Simulation summary

With DD-r²SCANH, we obtain for silica (SiO₂) in Pn3̄m a smallest vertical gap relative to the band gap Eg, both from DD-r2SCANH of 0.60 eV.